Simulation summary

crystal; space group; system; method; remark; result
CdCuGaS3(1 0 1) surface; C222_1, No. 20; -; r2SCAN+rVV10; -; ionization potential (IP) 5.52 eV
high-pressure monoclinic niobium trisulfide; -; -; G0W0 from r2SCAN; -; "hot-hole lifetime at 2 eV (G0W0) 10.9 fs; inelastic scattering length of holes at 2 eV in the G0W0 approximation 2.3 nm"
CoMn2; Cmcm, No. 63; -; DFT-r2SCAN; -; "maximum atomic magnetic moment μ_max 3.42 μ_B; magnetization 0.00 T; abs((N_↑ − N_↓)/(N_↑ + N_↓)) at EF 0.00 %"
AlBr3La3; Pm-3m, No. 221; -; DFT-r2SCAN; -; ρph(300 K) along the best-conducting direction (r2SCAN, SOC-corrected where applicable) 31.46 uOhm cm
BaCuScTe3; Cmcm; -; DFT-r2SCAN; -; "elastic shear modulus 23 GPa; Young's modulus 59 GPa"
trigonal yttrium oxyfluoride; -; -; DFT-r2SCAN; -; bulk modulus K 146 GPa
B4Co4TaY; P4/mmm, No. 123; -; DFT-r2SCAN; -; E_f -0.47 eV/atom
Cu8Be; I4/mmm; -; DFT-r2SCAN; -; "elastic shear modulus 56 GPa; Young's modulus 151 GPa"
O13Ti10; C2/m, No. 12; -; r2SCAN+DMFT at 600 K with no U on the anions, paramagnetic; -; lowest DMFT plasmon energy Ep (most conductive polarization or polarization average) 3.45 eV
AsK2Pt; Cmcm, No. 63; -; DFT-r2SCAN; -; V/N 27.2 Å^3/atom
NiS3Y4; Pm-3m, No. 221; -; DFT-r2SCAN; the magnetic order is undecided; net spin moment 0.16 μB per atom
Co3MnSi4; R3, No. 146; -; DFT-r2SCAN; -; "crystallographic density Dx 6.61 g/cm³; energy above the convex hull of competing phases 32 meV/atom; cohesive energy per atom 4.93 eV/atom; density of states at the Fermi level 0.07 per eV per atom"
Pd2Si2Sr; I4/mmm, No. 139; -; DFT-r2SCAN; -; "r2SCAN square-wire resistivity ρ (w = 8 nm, T = 300 K, any SOC correction included) 28.6 uOhm cm; r2SCAN Drude scattering time τ of electrons at room temperature, including any SOC correction 7.3 fs; ρph(77 K) from Ziman's formula (r2SCAN, with any SOC correction) 3.85 uOhm cm; intraband plasma energy at the r2SCAN level 5.40 eV; phonon-limited TCR at room temperature (r2SCAN, including any SOC correction) 0.364 % per K; r2SCAN electrical resistivity anisotropy ratio (max/min, including any SOC correction) 1.39"
HgNiTm4; F-43m, No. 216; -; DFT-r2SCAN; -; E_f -0.41 eV/atom
Zr4AlGe7; I-4m2; -; DFT-r2SCAN; -; net spin moment 0.00 μB per atom
Li3Tb5Te8; R-3m, No. 166; -; r2SCAN+rVV10; -; V/N 28.5 Å^3/atom
Ba2GaIr; R3m, No. 160; -; Meep, on r2SCAN; -; "polarization extinction ratio (PER) of the wire grid at 365 nm 16.4 dB; transmission of the wire grid at 365 nm 61 %"
AuCa3N; Pm-3m, No. 221; -; DFT-r2SCAN; the magnetic order is undecided; "maximum atomic magnetic moment μ_max 0.05 μ_B; magnetization 0.04 T; abs((N_↑ − N_↓)/(N_↑ + N_↓)) at EF 1 %"
Ga5Pt3Sm2; Ibam, No. 72; -; DFT-r2SCAN; -; V/N 18.6 Å^3/atom
Al2InN3; Cmc2_1, No. 36; -; DFT-r2SCAN; -; lattice thermal conductivity along the most conductive direction at room temperature (r2SCAN) 65.37 W/mK
AlHf2Tc(1 1 0) surface; Fm-3m, No. 225; -; DFT-r2SCAN; -; surface energy per unit area 1.92 J m⁻²
C14 TiZn2; P6_3/mmc, No. 194; -; DFT-r2SCAN; -; "ratio of the two largest principal plasma energies (smaller/larger) 0.84; planar-surface αs 42 %; visible light transmittance of a film 10 nm thick 26 %; plasmonic figure of merit −ε′/ε″ at 633 nm 0.18; reflectance R at λ = 633 nm 57 %; reflectance difference between polarizations at 633 nm 4 points"
MgHgCd2S4; I-42m; temperature: 300, mass of: S, mass: 79.0; Boltzmann equation in r2SCAN+rVV10, with S's mass set to 79; -; "κl,avg (300 K, BTE, r2SCAN, mass of one element modified) 1.85 W/mK; largest principal value of the r2SCAN BTE lattice thermal conductivity tensor at room temperature with the mass of one element artificially altered 1.93 W/mK; lowest directional κL at room temperature (r2SCAN, phonon BTE, mass of one element altered) 1.70 W/mK; κ_lat anisotropy ratio (max/min) at room temperature from the r2SCAN phonon BTE with mass substitution on a single element 1.14; κ_lat (avg., isotopically pure, 300 K, r2SCAN-BTE, mass of one element modified) 1.87 W/mK; mean fractional linewidth ⟨Γ/ω⟩ at room temperature from the phonon BTE (r2SCAN, one element assigned a different mass) 3.08 %"
MgTe5Zn4; P3m1, No. 156; -; DFT-r2SCAN; -; E_f -0.65 eV/atom